Calculated properties

Compound	Space group	System	Functional	Remark	Result	measured
NTi	Fm3̄m	(100) cleavage with Sc replacing Ti atoms at the fracture plane, 1 Sc per 4 primitive 2D cells (2.79 nm⁻²), neutral cell, 2.12 Å interlayer gap at the cut, mixed Ti/N termination on both sides, Sc at the relaxed free surface after fracture	DFT-r2SCAN	-	work function (of the face with Sc) 2.5 eV	-
(110)-oriented RuTi surface	Pm3̄m	17.3 Å thick slab, relaxed (1×1) surface cell, cleaved between planes 2.17 Å apart, both surfaces terminated by Ru and Ti	DFT-r2SCAN	-	work function 4.5 eV	-
(21̄1̄0)-oriented Co surface	P6₃/mmc	unreconstructed stepped surface, (101̄0) terraces with closely spaced top two planes, edge termination second lowest in PBEsol energy, with 5-fold coordinated Co as its least coordinated atom	DFT-PBEsol	not checked against measurements	work function 4.1 eV	Co (phase not stated): work function 5 eV (typical literature value)